Ca/Zr co-doped BaTiO3 perovskite (2 Ca replacing Ba and 2 Zr replacing Ti per 8 f.u.), single quasirandom configuration, fully relaxed at zero pressure by r2SCAN+rVV10 (remark: not checked against measurements) → energy relative to 0.75 perovskite BaTiO3 + 0.25 perovskite CaZrO3 120.5 meV per formula unit